Computed values

crystal, space group, system, theory, remark, result
fluorine-terminated m-HfO2(-111) with a F surface density of 18.3 nm⁻², -, "reaction Hf* + 4 F* + 2 HBr(g) → Hf vacancy + HfF2Br2(g) + 2 HF(g) at a top Hf atom (originally bonded to 6 F; already out on the surface, 6.3 Å from its lattice site), in a rebuilt form of the surface, 1.31 nm² cell", ωB97M-V//r²SCAN+rVV10, "r2SCAN+rVV10 missed its lab check on which materials etch; the surface has many rebuilt forms, and lower ones may exist; the surface is metastable, as it has a lower form", overall energy of reaction per atom etched 2.96 eV
a-InGaZnO4, -, "reaction In-O + H2S → In-SH + H-O of one molecule with one In-O bond, at one 2.19 Å bond picked as typical, with the attacked In bonded to 6 O, and the leaving O to 4 In at angles of 108°, 112° and 139° to the bond", PBE0-D3(BJ) on r²SCAN+rVV10 geometries, not checked against measurements; a learned potential made the glass; other bonds change too; the search is unsure in glasses with a metal, pre-reaction complex (PRC) formation energy from the free gas molecule and the empty glass host 2.21 eV
Sb2Te3, -, "recoiling Te atom, tetradymite structure, bonded to 3 Sb, 140-atom cell at 0 K, at r2SCAN+rVV10's lattice, kicked along [-1 0.34 0.66 -0.45], 100° from pointing at a bonded neighbour, on a line that passes 1.7 Å from the Te atom 3.5 Å ahead, one trajectory after a recoil of 17.2 eV", RPBE on r²SCAN geometries, not checked against measurements, excess potential energy ΔE_pot over the pristine lattice at the trajectory's highest-energy snapshot 12.04 eV
Mo5Si3, I4/mcm, "W5Si3-type structure, in shear on (110) along [001], other stresses relaxed", RPBE, -, true (Cauchy) shear stress when sheared by 21% 15.2 GPa; true (Cauchy) shear stress when sheared by 24.5% 15.4 GPa; true (Cauchy) shear stress when sheared by 26.2% 15.6 GPa; true (Cauchy) shear stress when sheared by 28% 15.4 GPa; true (Cauchy) shear stress when sheared by 28.9% 15.2 GPa
amorphous SiO2 with a surface OH density of 4.1 nm⁻², -, "band of the O-H stretch of hydrogen-bonded OH bonded to Si (the lower in wavenumber of 2 such; one mode per cell) at the reacting site before the step O-H* + O-Si(nPr)Cl2* → (O)2Si(nPr)Cl* + HCl (earlier: Si(nPr)Cl3 binds at O-H and loses Cl as HCl), 1.5 nm² cell", DFT (PBEsol), "such values missed their lab check in r2SCAN+rVV10; one small patch, and a learned potential made the glass", wave number (harmonic) 3208 cm-1
interstitial oxygen near the interface between Si2N2O and Si(001), -, "0.6 Å into the Si from interface 2, bonded to 2 Si at charge 0, bonded to 2 Si at charge -2", HSE06 hybrid DFT, one site in one model; shallow levels aren't counted; the defect moves or rebonds away from this site, charge state stable for all Fermi levels in the Si band gap 0.00 e
polar orthorhombic (Pca21) HfO2 with Y on 6.25% of the cation sites and Nb on 6.25% of the cation sites, -, "(001) film at 0% biaxial strain, one quasi-random Hf28Y2Nb2O64 cell, lowest unconstrained path found for polarization reversal in 32 formula units", r²SCAN+rVV10, not checked against measurements, polarization switching barrier 39.1 meV per formula unit
EtCp adsorbed on Si-terminated NiSi2(111) precovered with 13.0 Si per nm², -, 1.15 nm² cell, rev-vdW-DF2, -, minimum adsorbate–surface C–Si distance 1.95 Å; longest carbon-carbon bond length in the adsorbate 1.58 Å
baddeleyite-type HfO2, -, "oxygen–niobium defect pair (O_i–Nb_Hf), charge -2, spin 1/2, about C1 symmetry, nucleus: Hf with 7 O at 2.03 to 2.33 Å, 3.41 Å from the atom with the most spin", PBEsol on HSE06 geometries, -, net spin within the atom's Voronoi cell 0.006 electrons
BHOC(CF3)(CHC(CF3)(O))* → hfac* + BH* on Rh(100), -, hfac: hexafluoroacetylacetonate, harmonic transition-state theory on r²SCAN+rVV10//rev-vdW-DF2, the same calculation in rev-vdW-DF2 missed its lab check on barriers; further bonds break past the saddle, "log10 of the forward rate coefficient in s⁻¹ at 200 °C 5.7; log10 of the forward rate coefficient in s⁻¹ at 300 °C 6.9; log10 of the forward rate coefficient in s⁻¹ at 400 °C 7.8; 300 °C reverse rate constant per site at unit coverages, log10(k/s⁻¹) 3.0"
second intermediate in the aqueous cleavage of the Ge-Ge bond of Ge(OH)2F-GeH3 (a cluster model of germanium) by OH⁻, -, "3 further explicit waters, etchant at 1 mol/L, associative path; at this point: with the bond broken and a new group on the center", ωB97M-V/SMD//B3LYP-D4, -, partial charge on the central Ge from IAO population analysis 1.83 e; intrinsic atomic orbital (IAO) charge of the departing germanium -0.37 e
reaction Ru(PhEt)* + O* → Ru(cyclo[C(CHCH3)CHCHCHCHCH])* + OH* on Ru(0001), -, PhEt: ethylbenzene, harmonic transition-state theory on optB88-vdW//rev-vdW-DF2, "the same calculation in rev-vdW-DF2 missed its lab check on barriers; an adsorbate's ring lies on the surface, and has nearly left its metal; the barrier may be too low, as DFT didn't follow the whole path", "300 °C reverse rate constant per site at unit coverages, log10(k/s⁻¹) 4.5"
pristine Mo(110), -, "band of the umbrella of CH3 bonded to C (mixed with the C-C stretch of CH2 bonded to C and Ru; scissor of CH2 bonded to C and Ru; the lower in wavenumber of 2 such; one mode per cell) at the reacting site after the step Ru(dmbd)(CO)3 → Ru(dmbd)(CO)2* + CO* (dmbd = 2,3-dimethylbutadiene), 1.1 nm² cell", rev-vdW-DF2, not checked against measurements; the product may have lower forms, IR band intensity per simulation cell (electric field along the surface normal) 0.0 km/mol
wurtzite GaN, P63mc, "interstitial Mo, charge +1, spin 1/2, about C3v symmetry, nucleus: Ga with 4 N at 1.82 to 2.20 Å and 1 Mo at 2.30 Å, 2.3 Å from the atom with the most spin, mean of 3 alike", HSE06 hybrid DFT, the isotropic part lacks core polarization, smallest-magnitude principal value of the ⁶⁹Ga hyperfine tensor -61.0 MHz; middle principal value of A(⁶⁹Ga) by magnitude -66.2 MHz; gallium-69 hyperfine parameter along the principal axis of strongest coupling -67.7 MHz
"Si-doped BP (F-43m, 6.25% of B sites substituted, 2.7×10²¹ cm⁻³)", -, "periodic array of neutral dopants, at the undoped r2SCAN lattice, no spin-orbit coupling", LAK on r²SCAN geometries, the same calculation in HSE06 missed its lab check, optical m* for n-type carriers 0.455 mₑ; ħω_p 2.85 eV
zinc blende ZnSe, F-43m, "aluminum at the zinc position (Al_Zn), charge +1, no free-carrier scattering", PBEsol (partly with r²SCAN force constants) + T-matrix and Boltzmann transport, the same calculation in r2SCAN missed its lab check on dopants that give free carriers; the defect's scattering is probably a little low, "phonon thermal conductivity at 300 K and a defect density of 1 × 10¹⁷ cm⁻³ 18.2 W/mK; lattice thermal conductivity κL (300 K, 1e18 defects/cm³) 18.1 W/mK; 300 K lattice thermal conductivity at a defect density of 1E19 cm-3 17.9 W/mK; κph (T = 300 K, N_def = 1 × 10²⁰ cm⁻³) 16.4 W/mK; lattice part of the thermal conductivity at 300 K with 1 × 10²¹ defects per cm³ 11.3 W/mK"
N on O's site near the interface of SiO2 on the polar faces of Al0.25Ga0.75N, -, "1.3 Å into the amorphous SiO2 from interface 1, the metal face, (0001), of Al0.25Ga0.75N against SiO2, at a site bonded to 1 Ga + 2 Si, Fermi level at the VBM of Al0.25Ga0.75N, against N2 molecules and O2 molecules", HISS, one site in one model; not checked against measurements, defect formation energy in charge state +1 3.97 eV; defect formation energy in charge state 0 4.44 eV; defect formation energy in charge state -1 6.55 eV
TiSi2, Fddd, "random substitution of titanium by rhodium, 2.9 per 100 lattice sites, or 9% of the Ti sites, atoms at rest, averaged over directions", PBEsol + Kubo-Greenwood, -, residual electrical resistivity 115 μΩ·cm; residual resistivity per unit defect concentration 40 μΩ cm per % of sites
clean iridium (111) surface, -, "ordered monolayer of the thiol C11H24S (R-SH → RS* + ½ H2, R = undecyl), 3.93 molecules per nm², 1 per cell", rev-vdW-DF2, -, n(gauche) for the tail bonds 0 per cell; average number of bonds anchoring the adsorbate to the surface 2 per molecule; average length of the bonds between the molecule's sulfur and surface iridium 2.34 Å
layered hexagonal (held flat) AlN with C on 4.17% of the anion sites and O on 4.17% of the anion sites, -, "stress-free, Al48C2N44O2 cell", HSE06 on r²SCAN+rVV10 geometries, not checked against measurements, "valence band top measured from that of the wurtzite phase, using anion alignment 0.65 eV; conduction band minimum relative to that of the wurtzite phase, anion-aligned 0.39 eV"
interstitial F at the coincidence interface of B20 CoSi(001) with two sheets of graphene, -, "one solute atom per 0.77 nm², matched at 4:15 surface cells, rotated by 15°, graphene strained by 0.8% and -3%", RPBE+D4, "not checked against measurements; an idealized interface, with no sites tried inside the graphene; the interface was relaxed in a higher electronic state", "segregation energy for the energetically preferred site, interstitial solute in bulk CoSi as reference (negative = stable segregation) -6.27 eV"
a-InGaO (In:Ga = 2:1), -, "In atom (with a share of the trapped electrons; neighbours O at 2.16, 2.25, 2.25 and 2.27 Å; nearest metal In at 2.86 Å; 1.89 Å from the defect) at an O vacancy holding one H (charge -1; as H on metal; the missing O was bonded to 3 In and 1 Ga; nearest metals In at 1.9 Å, Ga at 2.1 Å, In at 2.1 Å, In at 2.6 Å and In at 3.3 Å)", r2SCAN meta-GGA, "a learned potential made the glass; the structure isn't a minimum in HSE06; it may ionize in a larger cell; metals trap two of the electrons, and in HSE06 such forms are almost never as stable as charge +1", increase in s-electron count within the atomic sphere relative to the same atom without the defect 0.16
amorphous Ga-Zn oxide (Ga:Zn = 1:2), -, "Ga atom (bonded to 4 O; 3.52 Å from the defect) at an O vacancy (charge +2; the missing O was bonded to 1 Ga and 3 Zn; nearest metals Zn at 2.3 Å, Zn at 2.4 Å, Zn at 2.7 Å, Ga at 3.0 Å and Ga at 3.5 Å)", r2SCAN meta-GGA, such values missed their lab check; a learned potential made the glass, NQCC C_Q for Ga-71 18.2 MHz; asymmetry parameter η of the electric field gradient tensor 0.26
MgZnSe2, P-4m2, "iron interstitial defect (Fe_i), an ordered alloy", r²SCAN+rVV10, a lower state may be missing, "on-site magnetic moment of Fe in the +1 charge state, integrated over the PAW sphere 2.83 μ_B; on-site magnetic moment of Fe in the 0 charge state, integrated over the PAW sphere 2.26 μ_B"